{"formula": "one Pt atom on free-standing pristine monolayer h-BN", "xc": "HSE06+rVV10 on r²SCAN+rVV10 geometries", "remark": "the same calculation in r2SCAN+rVV10 missed its lab check", "adsorption energy at the most stable site, relative to the isolated atom (positive = bound) [eV]": 1.55, "relative energy of the permeation transition state (reference: isolated atom) [eV]": 4.56}
{"formula": "Al", "sg": "Fm-3m", "case": "F-N pair (F off-centre on a vacant Al site and interstitial N), 108-site supercell, 2.72 Å apart, sharing no host neighbours, F beside 3 Al, N beside 3 Al", "xc": "RPBE on rescaled r²SCAN geometries", "remark": "not checked against measurements; takes r2SCAN's k-mesh correction, which is too large for this functional; may include binding to the vacancy beside F; the interaction reaches far, so further shells and periodic images may matter", "binding energy (positive for attraction) [eV]": -0.505}
{"formula": "single Cr adatom on freestanding graphene with a four-atom hole (one C and its three neighbours) passivated by one H per rim atom (6 rim atoms)", "xc": "HSE06+rVV10 on r²SCAN+rVV10 geometries", "remark": "the same calculation in r2SCAN+rVV10 missed its lab check", "adsorption energy at the most stable site, relative to the isolated atom (positive = bound) [eV]": 1.25, "ΔE_min (ref. adatom on pristine sheet) [eV]": -1.00}
{"formula": "Ir adatom on a free-standing 1H-WSe2 monolayer with two neighbouring V_Se2 column vacancies, top and bottom Se missing in each", "xc": "RPBE on r²SCAN+rVV10 geometries", "remark": "the same calculation in r2SCAN+rVV10 missed its lab check", "adsorption energy at the most stable site, relative to the isolated atom (positive = bound) [eV]": 5.16, "ΔE_min (ref. adatom on pristine sheet) [eV]": -3.32}
{"formula": "Cu", "sg": "Fm-3m", "case": "Mo-P pair (Mo on Cu's site and P on Cu's site), 108-site supercell", "xc": "r2SCAN", "remark": "this method missed its lab check on indium's pairs in Cu and Ag", "binding energy Eb in the most energetically favorable arrangement identified (positive values indicate attraction) [eV]": 0.437}
{"formula": "single Hf atom on free-standing ML h-BN with an B-rich 5-7 tilt grain boundary (B-B bonds, misorientation 21.8°)", "xc": "r²SCAN+rVV10", "remark": "this method missed its lab check", "adsorption energy at the most stable site, relative to the isolated atom (positive = bound) [eV]": 1.85, "ΔE at the most stable site vs. bulk Hf [eV]": 4.84, "ΔE_min (ref. adatom on pristine sheet) [eV]": -0.99}
{"formula": "Ag", "sg": "Fm-3m", "case": "In-Pd pair (In on Ag's site and Pd on Ag's site), 108-site supercell", "xc": "RPBE on rescaled r²SCAN geometries", "remark": "the same calculation in r2SCAN missed its lab check on indium's pairs in Cu and Ag", "binding energy Eb in the most energetically favorable arrangement identified (positive values indicate attraction) [eV]": 0.094}
{"formula": "K/1T-TiS2 monolayer with one upper-face S monovacancy (one K atom, no substrate)", "xc": "RPBE on r²SCAN+rVV10 geometries", "remark": "the same calculation in r2SCAN+rVV10 missed its lab check", "adsorption energy at the most stable site, relative to the isolated atom (positive = bound) [eV]": 2.79, "relative energy of the permeation transition state (reference: isolated atom) [eV]": 1.82, "ΔE_min (ref. adatom on pristine sheet) [eV]": 0.10, "transition-state energy of through-layer migration, adatom on the pristine layer as reference [eV]": 4.70}
{"formula": "single Pd atom on free-standing graphene with a six-atom vacancy (one ring removed) whose 6 edge atoms are substituted by O", "xc": "rev-vdW-DF2 on r²SCAN+rVV10 geometries", "remark": "the same calculation in r2SCAN+rVV10 missed its lab check", "adsorption energy at the most stable site, relative to the isolated atom (positive = bound) [eV]": 1.51, "relative energy of the permeation transition state (reference: isolated atom) [eV]": -0.41, "ΔE_min (ref. adatom on pristine sheet) [eV]": -0.21, "transition-state energy of through-layer migration, adatom on the pristine layer as reference [eV]": 0.90}
{"formula": "single Mg atom on unsupported 1H-phase WSe2 monolayer with a pore left by removing one W and its full shell of six Se", "xc": "RPBE on r²SCAN+rVV10 geometries", "remark": "the same calculation in r2SCAN+rVV10 missed its lab check; the empty opening is metastable", "adsorption energy at the most stable site, relative to the isolated atom (positive = bound) [eV]": 3.47, "ΔE_min (ref. adatom on pristine sheet) [eV]": -3.52}
{"formula": "copper dialuminide", "sg": "I4/mcm, No. 140", "case": "complex formed by two interstitial nitrogen atoms, θ-phase supercell with 96 lattice sites", "xc": "PBEsol on rescaled r²SCAN geometries", "remark": "not checked against measurements; may not be converged with the k-mesh", "binding energy Eb in the most energetically favorable arrangement identified (positive values indicate attraction) [eV]": -0.011}
{"formula": "individual Sb atom on a free-standing 1H-WS2 membrane with a defect cut from its upper face by removing one W and three S atoms bonded to it", "xc": "r²SCAN+rVV10", "remark": "this method missed its lab check", "adsorption energy at the most stable site, relative to the isolated atom (positive = bound) [eV]": 2.52, "relative energy of the permeation transition state (reference: isolated atom) [eV]": -1.09, "ΔE at the most stable site vs. bulk Sb [eV]": 0.27, "transition-state energy for passing through the sheet, relative to bulk Sb [eV]": 1.70, "ΔE_min (ref. adatom on pristine sheet) [eV]": -2.28, "transition-state energy of through-layer migration, adatom on the pristine layer as reference [eV]": -0.86}
{"formula": "single Al atom on Se-deficient freestanding monolayer 1H-WSe2, two neighbouring Se atoms removed from the top surface", "xc": "r²SCAN+rVV10", "remark": "this method missed its lab check", "adsorption energy at the most stable site, relative to the isolated atom (positive = bound) [eV]": 2.91, "relative energy of the permeation transition state (reference: isolated atom) [eV]": -0.11, "ΔE at the most stable site vs. bulk Al [eV]": 0.82, "transition-state energy for passing through the sheet, relative to bulk Al [eV]": 3.62, "ΔE_min (ref. adatom on pristine sheet) [eV]": -1.96, "transition-state energy of through-layer migration, adatom on the pristine layer as reference [eV]": 0.84}
{"formula": "one Cd atom on free-standing monolayer h-BN with a six-atom hole (one ring)", "xc": "rev-vdW-DF2 on r²SCAN+rVV10 geometries", "remark": "the same calculation in r2SCAN+rVV10 missed its lab check", "adsorption energy at the most stable site, relative to the isolated atom (positive = bound) [eV]": 1.91, "ΔE_min (ref. adatom on pristine sheet) [eV]": -1.78}
{"formula": "single Sb atom on suspended graphene with a hexavacancy (one C6 ring missing) whose 6 rim atoms are each saturated with one F", "xc": "RPBE on r²SCAN+rVV10 geometries", "remark": "the same calculation in r2SCAN+rVV10 missed its lab check; a lower state that displaces an atom of the sheet isn't counted; a site away from the opening is lower", "adsorption energy at the most stable site, relative to the isolated atom (positive = bound) [eV]": -0.04, "ΔE_min (ref. adatom on pristine sheet) [eV]": -0.04}
{"formula": "one Cu atom on free-standing monolayer 1H-WS2 with two neighbouring S vacancies in the upper face", "xc": "r²SCAN+rVV10", "remark": "this method missed its lab check", "adsorption energy at the most stable site, relative to the isolated atom (positive = bound) [eV]": 3.18, "relative energy of the permeation transition state (reference: isolated atom) [eV]": 1.01, "ΔE at the most stable site vs. bulk Cu [eV]": 0.96, "transition-state energy for passing through the sheet, relative to bulk Cu [eV]": 5.15, "ΔE_min (ref. adatom on pristine sheet) [eV]": -1.73, "transition-state energy of through-layer migration, adatom on the pristine layer as reference [eV]": 2.46}